Computed values

With PBEsol, we obtain for W2MoTa in P2/m an average volume per atom of 16.0 Å³/atom.